At the r²SCAN level, P substituting for C in C (Fd-3m) (1 in 32) shows a calculated largest energy gap near the Fermi level of 3.871 eV and a calculated electronic gap between occupied and empty levels of 0.000 eV. As measured, C (diamond, Fd-3m) has a band gap of 5.47 eV (undoped).
At the r²SCAN level, a (100)-oriented surface of Cu₂BaP₂ (I4/mmm) (7.9 Å film) shows a WF of 3.7 eV.
According to GGA-PBEsol, a (101) film of AuCu8 (about 10 Å thick ({311} on the underlying cubic axes), with Pd for the outermost Cu) has a mean density of states in a window of roughly ±0.2 eV centred on E_F of 0.409 states/eV per atom.
At the r2SCAN+D3(BJ) level, a (010)-oriented surface of NbYN₂O (Pmc2₁) (6.2 Å film) shows an ionization potential of 5.5 eV.
According to HSE06, neutral Vac_O (site 1 of 2) in Fe₃LaBa₂O₉ (P3̄m1) (45-atom cell) has a mean density of states in a window of roughly ±0.4 eV centred on E_F of 0.056 states/eV per atom, a spin polarization ratio near the Fermi energy of 100 %, a cell spin magnetic moment of 41 μ_B and a maximum atom-resolved spin moment of 3.996 μ_B.
At the vdW-DF-C09 level, a (001)-oriented surface of Al₈Cu₂Co (C2/m) (9.9 Å film) shows a mean density of states in a window of roughly ±0.2 eV centred on E_F of 0.285 states/eV per atom.
At the r2SCAN+SOC level, the (110) surface of LaScAl2 (P4/mmm) (10.0 Å film) shows a surface formation energy of 1.0 J m-2.
At the BEEF-vdW level, a (010)-oriented surface of SnAu₂In₂ (P2₁/m) (9.4 Å film) (remark: doubtful: it includes the strain energy of another functional's geometry) shows a surface formation energy of 0.4 J m-2.
At the r²SCAN level, SnZnAg₂S₄ (Pmc2₁) shows a directionally averaged hole effective mass (harmonic mean) of 0.487 m_0.
At the r²SCAN level, a (010)-oriented surface of CoMo₂W₂ (Cm) (9.4 Å film) shows a WF of 3.9 eV.
According to r2SCAN+rVV10, neutral Vac_Mo (site 4 of 4) in Mo₂STe₃ (P3m1) (36-atom cell, from the pure elements) has a formation energy E_f of 3.5 eV.
According to HSE06, InAl₂PdRh₂Zr₃ (Amm2) has a bulk elastic modulus of 149 GPa.
According to HSE06, the (100) surface of ZrNb2N (P4/nmm) (6.6 Å film) (remark: doubtful: it includes the strain energy of another functional's geometry) has a surface formation energy of 2.5 J m-2.
According to LDA, a (101)-oriented surface of Mn₅MoV₄ (P4/mmm) (11.2 Å film) (remark: doubtful: it includes the strain energy of another functional's geometry) has a surface formation energy of 4.0 J m-2.
At the MS2 level, Mg4NiPtS8 (C2/m) (remark: doubtful: it includes the strain energy of another functional's geometry) shows a formation enthalpy of -0.9 eV per atom.
At the r²SCAN level, the (010) surface of InAl2Sb3 (Cc) (6.7 Å film) shows an ionization potential of 5.0 eV.
At the GGA-PBEsol level, a (100)-oriented surface of Zn₃Au₂Sc₂ (C2/m) (13.2 Å film) shows a mean density of states in a window of roughly ±0.2 eV centred on E_F of 0.640 states/eV per atom.
According to vdW-DF-cx, Li2SrAsH (Cmcm) has a directionally averaged hole effective mass (harmonic mean) of 0.372 m_0.
At the HSE06 level, a (112̄0)-oriented surface of Al₃Pd₄Ti (R3̄m) (10.9 Å film) shows a WF of 4.6 eV.
According to HISS, GaY₄TeSe₂ (P2/m) has a mean density of states in a window of roughly ±0.4 eV centred on E_F of 0.295 states/eV per atom.
At the r²SCAN level, neutral Vac_Sb (8-fold site) in MnCaSb₂ (P4/nmm) (32-atom cell) (remark: not the ground state) shows a mean density of states in a window of roughly ±0.4 eV centred on E_F of 0.518 states/eV per atom, a spin polarization ratio near the Fermi energy of -20.48 %, a cell spin magnetic moment of 36.73 μ_B and a maximum atom-resolved spin moment of 4.397 μ_B.
According to HSE06, Sc_Hf (site 2 of 2) in NbTa₂Hf₃C₆ (P3̄m1) (1 in 9) (remark: doubtful) has a ΔE_sub of 0.2 eV.
According to r²SCAN, the (010) surface of Sc3Hf2NbN6 (C2/m) (9.4 Å film) has a surface formation energy of 3.1 J m-2.
At the rVV10 level, Cr_Nb in 2H-NbSe₂ (1 in 8) shows a maximum atom-resolved spin moment of 2.170 μ_B.
According to AM05, a (001)-oriented surface of V₂NiS₄ (C2/m) (5.2 Å film) (remark: doubtful: it includes the strain energy of another functional's geometry) has a surface formation energy of 1.6 J m-2.
At the GGA-PBEsol level, a (101)-oriented surface of AgLaF₄ (P4/mmm) (6.6 Å film) shows a surface formation energy of 0.4 J m-2.
According to PET-OMat-S (machine-learned potential), ReCrRh₆As₈ (Cm) has a shear modulus (VRH average) of 58.12 GPa, an E_Hill of 153.6 GPa, a maximum phonon frequency at Γ (simulation cell) of 274.0 cm⁻¹, an excess enthalpy over a mechanical mixture of Pm Rh₃ReAs₄ and Pm Rh₃CrAs₄ of -3.424 meV atom⁻¹, a Poisson's ratio from the Hill-averaged bulk and shear moduli of 0.321 and a speed of sound (longitudinal, polycrystalline) of 4.818 km s⁻¹.
According to BEEF-vdW, a (100)-oriented surface of VNa₂KSe₄ (I4̄2m) (7.5 Å film) has an ionization potential of 5.8 eV.
At the HSE06 level, Cd_Mg in LiNbO3-type TiMgO₃ (R3c) (1 in 8) shows a calculated largest energy gap near the Fermi level of 4.904 eV and a calculated electronic gap between occupied and empty levels of 4.904 eV. In the lab, undoped TiMgO3 (geikielite, R-3) shows a band gap of 3.7 eV.
At the WC level, ScYAs (P4/nmm) shows a mean density of states in a window of roughly ±0.2 eV centred on E_F of 0.785 states/eV per atom.
According to SevenNet-l3i5 (machine-learned potential), CuRh₃Sc₄ (P4/mmm) has an elastic stiffness constant C44 of 35.39 GPa, a Poisson's ratio from the Hill-averaged bulk and shear moduli of 0.382, a speed of sound (longitudinal, polycrystalline) of 4.905 km s⁻¹, a transverse wave speed c_T in a polycrystalline solid of 2.142 km s⁻¹ and a Debye temperature (elastic) of 280.0 K.
At the optB86b-vdW level, Sc4Rh2Ga (R-3m) shows a mean density of states in a window of roughly ±0.4 eV centred on E_F of 0.660 states/eV per atom.